First-principles data

formula  space group  system  theory  remark  minimum optical phonon frequency ω_min at the Γ point (imaginary modes negative) [1/cm]
C2H6Zn  P21/c  at 4 GPa  MACE-MPA-0+D3(BJ) (machine-learned potential)  doubtful: it relaxed to a cell whose proportions differ from the given one's by over 8%  62.34
C10H6Tl2F4N4  C2/m, no. 12  -  r2SCAN+D3(BJ)  -  18.93